Computed values

* diamond cubic Si (Fd3̄m), interstitial carbon adjacent to a substitutional gallium atom, Cs-symmetric defect, net charge -1: HSE06 at r2SCAN's lattice average distance between the defect C and its 3 neighbouring Si atoms in a supercell of 64 lattice sites sampled at a single k-point 1.780 Å